Within HISS, the H interstitial at the SiO₂/Si₀.₅Ge₀.₅(001) interface (Si₀.₅Ge₀.₅ strained to Si) (4.0 Å into the Si₀.₅Ge₀.₅ from interface 2, 2 Si neighbours at charge +1, 1 Si at charge -1) (remark: one site in one model; shallow levels aren't counted; its depth differs with its charge) is found to have a stable charge state at the VBM of Si₀.₅Ge₀.₅ of 1 e and a stable charge q at the Si₀.₅Ge₀.₅ conduction-band edge Fermi level position of -1 e.